DFT results

The reaction [C6H5N]H* + NiCp2 → [C6H5N]Ni(C5H5)* + CpH (NiCp2 = bis(cyclopentadienyl)nickel) at a full inhibitor layer of aniline (bound by aniline → C6H6N* + ½ H2; 1.9 per nm²), less one molecule per cell, on clean (0001) facet of Ru (1.57 nm² of surface per supercell) was studied in r2SCAN+rVV10 (remark: a spectator ligand has slipped on or left its metal), where its length of the reacting H–C bond in the transition-state structure equals 1.31 Å, its length of the reacting Ni–N bond in the transition-state structure equals 1.92 Å, its length of the reacting N–H bond in the transition-state structure equals 1.41 Å, its r_TS(Ni–C), shortest of 5 reacting contacts equals 2.26 Å and its d(Ni–C)_TS, longest of 5 reacting pairs equals 3.57 Å.

HfCl4 adsorbed on a full inhibitor layer of bis(dimethylamino)dimethylsilane (bound by SiMe2(NMe2)2 + H* → SiC4H12N* + C2H7N; 2.0 per nm²), less one molecule per cell, on model native oxide of Mo: a-MoO3, 4.1 OH nm⁻² (1.46 nm² of surface per supercell) was studied in rev-vdW-DF2//r2SCAN+rVV10 (remark: not checked against measurements; one patch of a glass that a learned potential made), where its ΔE_ads for the molecularly adsorbed state (negative = stable) equals -1.00 eV.

The reaction Ru(EtCp)2 → Ru(EtCp)* + EtCp* (Ru(EtCp)2 = bis(ethylcyclopentadienyl)ruthenium) at a full inhibitor layer of aniline (bound by aniline → C6H6N* + ½ H2; 2.7 per nm²) on clean (110) facet of W (1.48 nm² of surface per supercell) was studied in rev-vdW-DF2//r2SCAN+rVV10 (remark: not checked against measurements; a structure isn't fully relaxed; from a constrained structure, not a true saddle), where its E_TS − E(separated reactants) equals 4.18 eV, its activation barrier from the adsorbed state equals 5.05 eV and its E_TS(inhibited) − E_TS(uninhibited), each at its best site equals 7.06 eV.

Within transition-state theory on optB88-vdW//r2SCAN+rVV10, the reaction Y(MeCp)3 → C18H20Y* + H* (by C-H scission, on the surface's metal atoms; Y(MeCp)3 = tris(methylcyclopentadienyl)yttrium) at a full inhibitor layer of aniline (bound by aniline → C6H6N* + ½ H2; 4.5 per nm²) on TiN (100), bare (cell footprint 1.78 nm², gas pressure set to 10 Pa) (remark: not checked against measurements; a higher saddle may lie on the way; a product has no bond to the surface, and might desorb; assumes that the H is carried off; from a constrained structure, not a true saddle; other bonds change too; with estimated vibrations) is found to have a log10 of the net rate per site in s⁻¹ at 150 °C, ignoring competing reactions of -30.6, a log10 of the net rate per site in s⁻¹ at 250 °C, ignoring competing reactions of -25.0 and a log10 of the net rate per site in s⁻¹ at 350 °C, ignoring competing reactions of -21.1.